{"compound": "CH3-functionalized a-SiO2 with 4.1 Si-CH3 sites per nm²", "system": "surface Si atom (bonded to 2 O and C, and to O of the adsorbate; 1.8 Å below the adsorbate-free surface's top heavy atom) beside reacted atomic O (turned into CH3O (with CH3 from the slab, on Si)), coverage 0.69 per nm²", "method": "HSE06 ΔSCF on r²SCAN+rVV10 geometries", "remark": "its lab check passed, but had no case like this; one small patch, and a learned potential made the glass; other products may be lower", "Si 2p3/2 core ionization energy (relative to the vacuum level of the surface with no adsorbate, calibrated using one experimental peak) [eV]": 107.11, "binding energy offset of the silicon 2p3/2 photoemission peak from the substrate's own peak [eV]": -0.99}
{"compound": "a-Si3N4 with an areal density of 4.3 per nm² for NH2 and 4.3 per nm² for NH", "system": "reaction N-H* + MoCl5 → N-MoCl4* + HCl at a full inhibitor layer of methanesulfonic acid (bound by MeSO3H + NH2* → CH3SO3* + NH3; 3.4 per nm²), 1.16 nm² cell", "method": "r²SCAN+rVV10", "remark": "not checked against measurements; an unconfirmed saddle; its edge-sharing tetrahedra may be unusually reactive; one patch of a glass that a learned potential made; the slab has a lower form", "transition-state energy relative to the separated reactants [eV]": 1.25, "activation energy from the adsorbed state [eV]": 2.06, "change in transition-state energy due to the inhibitor (inhibited − uninhibited, most favorable site on each) [eV]": 2.24}
{"compound": "monoclinic HfO2", "space_group": "P21/c", "system": "B on Hf's site, charge +1, spin 1, about C1 symmetry, nucleus: O with 3 Hf at 2.07 to 2.12 Å, 2.85 Å from the atom with the most spin", "method": "DD-PBE0 on HSE06 geometries", "remark": "a lower, rearranged state exists", "¹⁷O Fermi contact term [MHz]": -5.21, "A_dip(¹⁷O) (A∥ = A_iso + 2A_dip) [MHz]": -3.45, "¹⁷O C_Q [MHz]": 1.29, "spin density integrated over the atom's Voronoi cell [electrons]": 0.046}
{"compound": "reaction of RhH(CO)4 with CH3OH to form Rh(CH3O)(CO)4 and H2 in the gas phase", "method": "ωB97M-V//ωB97X-D3(BJ)", "remark": "this method missed its lab check on transition metals' reaction enthalpies", "reaction enthalpy ΔH_r (298 K) [kJ/mol]": 101.5, "molar Gibbs energy change on reaction at 100 °C and a pressure of 1 bar [kJ/mol]": 113.4, "molar Gibbs energy change on reaction at 200 °C and a pressure of 1 bar [kJ/mol]": 116.8, "molar Gibbs energy change on reaction at 300 °C and a pressure of 1 bar [kJ/mol]": 119.8, "molar Gibbs energy change on reaction at 400 °C and a pressure of 1 bar [kJ/mol]": 122.6}
{"compound": "N_O defect in amorphous InGaZnO4", "system": "at an O site originally bonded to Ga at 1.88 Å, Zn at 2.06 Å, Ga at 2.15 Å, In at 2.18 Å", "method": "DD-PBE0", "remark": "a learned potential made the glass; not checked against measurements, and a related check on crystals missed; one site in one model; may include the glass's own relaxation; includes a lasting rearrangement of the glass", "charge-state transition level (+/−) under the CBM [eV]": 1.42, "charge-state transition level (+/−) referenced to the VBM [eV]": 1.88}
{"compound": "TiSi", "space_group": "Pnma", "system": "Si on Ti's site", "method": "RPBE + defect scattering theory", "remark": "not checked against measurements; only the initial slope, as a whole at.% may add far less", "Δρ_0,avg/c in the dilute limit [μΩ cm per at.%]": 79.8}
{"compound": "4H-SiC", "system": "In at the C position (In_C), 4H polytype, hexagonal (h) C site, charge +2, 3 unpaired electrons, no free-carrier scattering, 1e20 defects/cm³, averaged over directions", "method": "PBEsol (partly with r²SCAN force constants) + T-matrix and Boltzmann transport", "remark": "the same calculation in r2SCAN missed its lab check on dopants that give free carriers; the defect's scattering is probably a little low; leaves out scattering by the defect's spin or reorientation; from a small supercell, whose images affect the defect strongly", "κ_lat at 300 K with boundary scattering (L = 20 nm) [W/mK]": 23.3, "κ_lat at 300 K with boundary scattering (L = 100 nm) [W/mK]": 48.6, "κ_lat at 300 K with boundary scattering (L = 1000 nm) [W/mK]": 80.9}
{"compound": "Li2RhAl", "space_group": "F-43m", "method": "r²SCAN + spin-orbit coupling", "remark": "not checked against measurements", "(ħω_p)² [eV²]": 44.4}
{"compound": "Zr-site Ti in TiN(111)/o-phase Hf0.5Zr0.5O2/TiN(111)", "system": "2.8 Å from the electrode's outer plane at interface 1, at a site bonded to 6 O, 6.3×10¹³ per cm²", "method": "LAK", "remark": "one site in one model; includes another atom's leaving its site; far spins add noise; not checked against measurements", "formation energy at the electrode's Fermi level (against hcp Ti and hcp Zr) [eV]": 0.35}
{"compound": "surface reaction TiI4(ads) → TiI3(ads) + I(ads) on C49-TiSi2(021) with Si termination (lattice parameters a < c < b)", "method": "RPBE//rev-vdW-DF2", "remark": "the surface itself rearranges; the saddle has no imaginary mode on a rigid slab; it probably has a faster way to split", "E_a from the adsorbed reactant [eV]": 0.06}
{"compound": "bond scission of adsorbed SiH2Cl that gives SiHCl* and H* on molybdenum (110)", "method": "harmonic transition-state theory on RPBE//rev-vdW-DF2", "log10 of the rate constant of the forward reaction in s⁻¹ at 200 °C": 11.6, "log10 of the rate constant of the forward reaction in s⁻¹ at 300 °C": 11.8, "log10 of the rate constant of the forward reaction in s⁻¹ at 400 °C": 12.0, "300 °C reverse rate constant per site at unit coverages, log10(k/s⁻¹)": 8.4}
{"compound": "amorphous BN with sp² bonding", "system": "reaction B-N + HF → B-F + H-N of one molecule with one B-N bond, at one 1.48 Å bond picked for a low transition state, with the attacked B bonded to 3 N, and the leaving N to 3 B at angles of 102° and 143° to the bond", "method": "r²SCAN on r²SCAN+rVV10 geometries", "remark": "the same calculation in r2SCAN+rVV10 missed its lab check on reaction energies; the glass is a bond-switching model; other bonds change too", "energy of reaction from the separated gas molecule and glass, negative when energetically favored [eV]": -2.66}